Simulation summary

DFT-LDA run on InSbSeTe₂ (space group No. 160) finished: calculated energy band gap = 0.00 eV
r2SCAN meta-GGA run on Hf₄TiC₂N₃ (space group No. 160), +1.5% strain along [0001], no Poisson relaxation finished: calculated energy band gap = 0.00 eV
DFT (PBE) run on O3-NaScO₂, -2.4% strain applied along the [0001] axis finished: calculated energy band gap = 4.02 eV
HSE06@PBE run on GeSi₃O₈ (space group No. 150), P321 ordering, 50% unlike pairs finished: calculated energy band gap = 6.63 eV
HSE06 hybrid DFT run on Sn₄S₇Te (space group No. 160), +2% biaxial (0001) strain at constant perpendicular cell length finished: calculated energy band gap = 1.04 eV
MS2 run on TiO₂ (space group No. 227), 3 GPa finished: calculated energy band gap = 3.83 eV [experiment: TiO2 (phase not stated) at ambient pressure: band gap 3.0 eV (bulk)]
DFT-LDA run on W₄SeTe₇ (space group No. 156) finished: calculated energy band gap = 0.54 eV
r2SCAN meta-GGA run on TiTaAlC (space group No. 164), (0001)-plane biaxial strain: +1.5% finished: calculated energy band gap = 0.00 eV